crystal  system  theory  remark  result
Cu3Se2/Ge(100) metal-semiconductor junction  -  r2SCAN  -  energy per unit interface area 0.50 J m-2
CuInS2(110) (I-42d) with a CdTe(110) (F-43m) overlayer  -  r2SCAN+rVV10  -  ideal work of separation (W_sep) 0.40 J m-2; minimum interfacial distance 2.59 angstrom; interface dipole potential -0.52 eV
MgF2(110) (P42/mnm)/CdZnTe2(100) (P-4m2) [zincblende (110)] heterointerface  -  r2SCAN+rVV10 with HSE06 band edges  -  band offset VBM(MgF2) − VBM(CdZnTe2) -5.91 eV; band offset CBM(MgF2) − CBM(CdZnTe2) 2.19 eV
TaSi2 on Si(111), with segregated In  -  r2SCAN with HSE06 band edges  this method failed its lab check  barrier height Φ_Bn 0.53 eV; barrier height Φ_Bp 0.59 eV
VSi2/Si(100) metal-semiconductor junction, with interfacial P  -  r2SCAN  -  energy per unit interface area 1.58 J m-2
As_Si substitutional impurity at the MoSi2(110)∥Si(111) interface  0.49×10¹⁴ per cm²  r2SCAN  an idealized interface; this method failed its lab check  dopant-induced shift of the electron Schottky barrier -0.06 eV
SnSe(100) (Pnma) with a Tc(0001) (P63/mmc) overlayer  -  r2SCAN+rVV10  -  minimum interfacial distance 2.51 angstrom; interface dipole potential 0.39 eV
GeS/PtSe2 heterobilayer  -  r2SCAN+rVV10 with HSE06 band edges  this method failed a lab check: barrier for holes  band offset VBM(PtSe2) − VBM(GeS) -0.264 eV